[HISS] CoPt4Ni4 (I4/mmm), (100) surface, 15.8 Å film: magnetization M = 0.87 Bohr magnetons per atom
[HSE06] CsVI3 (P63/mmc), (10-10) surface, 13.8 Å film (remark: not the ground state): magnetization M = 0.60 Bohr magnetons per atom
[r²SCAN] TiNi8 (I4/mmm), (100) surface, 11.1 Å film: magnetization M = 0.45 Bohr magnetons per atom
[r2SCAN+rVV10] MnK2Cl4Br2 (I4/mmm, no. 139), (1 0 1) surface, 22.6 Å film: magnetization M = 0.33 Bohr magnetons per atom